Simulation summary

Calculations on MoCl5 adsorbed on a full inhibitor layer of isopropanol (bound by iPrOH → C3H7O* + ½ H2; 3.9 per nm²), less one molecule per cell, on clean molybdenum (110) surface (1.54 nm² supercell) with transition-state theory on rev-vdW-DF2//r2SCAN+rVV10 (remark: not checked against measurements; the inhibitors move aside, over an unknown barrier; with estimated vibrations) yield an Arrhenius activation energy for molecular desorption (400 °C) of 4.84 eV, a log10(k_des/s⁻¹) for molecular desorption at 250 °C of -28.6, a log10(k_des/s⁻¹) for molecular desorption at 400 °C of -18.2 and a log10(k_des/s⁻¹) for molecular desorption at 550 °C of -11.6. Calculations on the reaction NiO(EtCp)* → Ni(EtCp)* + O* on Ni(111) with RPBE//rev-vdW-DF2 yield an energy barrier for the surface reaction from the adsorbed initial state of 0.17 eV. With DFT-PBEsol, we obtain for the band of the N-C stretch of CH2 bonded to C and N (mixed with the N-C stretch of CH3 bonded to N; skeletal bend at Hf bonded to five N; one mode per cell) at the reacting site after the step N-H* + Hf(NEtMe)4 → N-Hf(NEtMe)3* + HNEtMe on NH2/H-terminated AlN(10-10) (one NH2 on each surface Al, one H on each surface N) (cell area 0.9 nm²) (remark: not checked against measurements; the product may have lower forms) an IR intensity per cell with the field normal to the surface of 7.1 km/mol. With RPBE//rev-vdW-DF2, we obtain for adsorbed CCHCHC on Co(0001) (remark: the same calculation in rev-vdW-DF2 missed its lab check) a ΔE_form (ref. CH4(g) and H2(g)) of 6.21 eV.